Calculations on the strontium bismuth sulfide Sr2Bi2S5 (space group P-3m1) with Boltzmann equation in r²SCAN+rVV10 yield an off-diagonal share of the lattice thermal conductivity at 300 K from r2SCAN Boltzmann transport of 7.63 %, a lattice thermal conductivity anisotropy ratio κ_max/κ_min at 300 K (BTE, r2SCAN) of 3.47, a vdW-corrected r2SCAN phonon thermal conductivity κph in the direction of poorest heat conduction at 300 K of 0.94 W m-1 K-1, a mean relative phonon linewidth at 300 K (dispersion-corrected r2SCAN) of 3.3 % and a κl,avg (300 K, phonon BTE, r2SCAN) of 2.48 W m-1 K-1.

With Boltzmann equation in r²SCAN, we obtain for BaCaCoN2 (space group C2/m) an off-diagonal share of the lattice thermal conductivity at 300 K from r2SCAN Boltzmann transport of 2.77 % and a mean phonon Γ/ω (r2SCAN, 300 K) of 2.3 %.

Calculations on germanium(II) telluride (space group Pnma) with Boltzmann equation in r²SCAN+D4 yield an off-diagonal share of the lattice thermal conductivity at 300 K from r2SCAN Boltzmann transport of 2.00 %, a κl,avg (300 K, phonon BTE, r2SCAN) of 3.02 W m-1 K-1, an average phonon linewidth-to-frequency ratio at 300 K from the Boltzmann transport equation with r2SCAN of 1.10 %, a lattice thermal conductivity along the least conductive direction at 300 K (BTE, r2SCAN) of 0.87 W m-1 K-1 and a lattice thermal conductivity anisotropy ratio κ_max/κ_min at 300 K (BTE, r2SCAN) of 6.83. In experiments on GeTe (R3m), the thermal conductivity is 7 W/(m K) (300 K).

With Boltzmann equation in r²SCAN, we obtain for FeSi-type RuGe an off-diagonal share of the lattice thermal conductivity at 300 K from r2SCAN Boltzmann transport of 2.00 %, a lattice thermal conductivity anisotropy ratio κ_max/κ_min at 300 K (BTE, r2SCAN) of 1.00, a lattice thermal conductivity along the least conductive direction at 300 K (BTE, r2SCAN) of 8.95 W m-1 K-1, a mean phonon Γ/ω (r2SCAN, 300 K) of 0.7 % and an average κL (r2SCAN, 300 K) of 8.95 W m-1 K-1.

Calculations on scandium dioxide (space group C2/m) with Boltzmann equation in r²SCAN yield an off-diagonal share of the lattice thermal conductivity at 300 K from r2SCAN Boltzmann transport of 1.03 %, a lattice thermal conductivity anisotropy ratio κ_max/κ_min at 300 K (BTE, r2SCAN) of 1.18, a lattice thermal conductivity along the least conductive direction at 300 K (BTE, r2SCAN) of 22.35 W m-1 K-1, an average phonon linewidth-to-frequency ratio at 300 K from the Boltzmann transport equation with r2SCAN of 0.84 % and an average κL (r2SCAN, 300 K) of 24.4 W m-1 K-1.

Calculations on wurtzite magnesium telluride with Boltzmann equation in r²SCAN yield an off-diagonal share of the lattice thermal conductivity at 300 K from r2SCAN Boltzmann transport of 0.18 %, a lattice thermal conductivity anisotropy ratio κ_max/κ_min at 300 K (BTE, r2SCAN) of 1.22, a lattice thermal conductivity along the least conductive direction at 300 K (BTE, r2SCAN) of 15.12 W m-1 K-1, a mean phonon Γ/ω (r2SCAN, 300 K) of 0.9 % and a κl,avg (300 K, phonon BTE, r2SCAN) of 16.23 W m-1 K-1.

Calculations on the potassium copper selenide KCuSe (space group P63/mmc) with Boltzmann equation in r²SCAN+rVV10 yield an off-diagonal share of the lattice thermal conductivity at 300 K from r2SCAN Boltzmann transport of 3.16 %, a lattice thermal conductivity anisotropy ratio κ_max/κ_min at 300 K (BTE, r2SCAN) of 2.34, a lattice thermal conductivity along the least conductive direction at 300 K (BTE, r2SCAN) of 1.73 W m-1 K-1, an average phonon linewidth-to-frequency ratio at 300 K from the Boltzmann transport equation with r2SCAN of 2.40 % and a κl,avg (300 K, phonon BTE, r2SCAN) of 3.27 W m-1 K-1.

With Boltzmann equation in r²SCAN+rVV10, we obtain for Au2GeF8 (space group P-1) an off-diagonal share of the lattice thermal conductivity at 300 K from r2SCAN Boltzmann transport of 8.07 %, a lattice thermal conductivity anisotropy ratio κ_max/κ_min at 300 K (BTE, r2SCAN) of 3.51, a lattice thermal conductivity along the least conductive direction at 300 K (BTE, r2SCAN) of 0.93 W m-1 K-1, an average phonon linewidth-to-frequency ratio at 300 K from the Boltzmann transport equation with r2SCAN of 2.61 % and a mean phonon thermal conductivity κph at 300 K calculated using r2SCAN with van der Waals corrections of 2.42 W m-1 K-1.

Calculations on chalcopyrite lithium aluminum ditelluride with Boltzmann equation in r²SCAN yield an off-diagonal share of the lattice thermal conductivity at 300 K from r2SCAN Boltzmann transport of 1.00 %, a ratio of the largest to the smallest principal lattice thermal conductivity at 300 K calculated with r2SCAN of 1.35, a lattice thermal conductivity along the least conductive direction at 300 K (r2SCAN) of 6.39 W m-1 K-1, a mean phonon Γ/ω (r2SCAN, 300 K) of 1.1 % and a κl,avg (300 K, phonon BTE, r2SCAN) of 7.14 W m-1 K-1.

Calculations on rh-diindium trioxide with Boltzmann equation in r²SCAN yield an off-diagonal share of the lattice thermal conductivity at 300 K from r2SCAN Boltzmann transport of 1.91 %, a lattice thermal conductivity anisotropy ratio κ_max/κ_min at 300 K (BTE, r2SCAN) of 1.01, a lattice thermal conductivity along the least conductive direction at 300 K (BTE, r2SCAN) of 15.96 W m-1 K-1, an average phonon linewidth-to-frequency ratio at 300 K from the Boltzmann transport equation with r2SCAN of 1.82 % and an average κL (r2SCAN, 300 K) of 16.0 W m-1 K-1. Experimentally, In2O3 (cubic, Ia-3) has a thermal conductivity of 13.09 W/(m K) (single crystal, 298 K).

With Boltzmann equation in r²SCAN+D4, we obtain for GaS2 (space group P-1) an off-diagonal share of the lattice thermal conductivity at 300 K from r2SCAN Boltzmann transport of 1.35 %, a κl,avg (300 K, phonon BTE, r2SCAN) of 6.67 W m-1 K-1, a mean relative phonon linewidth at 300 K (dispersion-corrected r2SCAN) of 1.8 %, a lattice thermal conductivity along the least conductive direction at 300 K (BTE, r2SCAN) of 1.09 W m-1 K-1 and a lattice thermal conductivity anisotropy κ_max/κ_min at 300 K (dispersion-corrected r2SCAN) of 10.7.

Calculations on IrSb6O12 (space group R-3) with Boltzmann equation in r²SCAN+rVV10 yield an off-diagonal share of the lattice thermal conductivity at 300 K from r2SCAN Boltzmann transport of 10.00 % and an average phonon linewidth-to-frequency ratio at 300 K from the Boltzmann transport equation with r2SCAN of 2.00 %.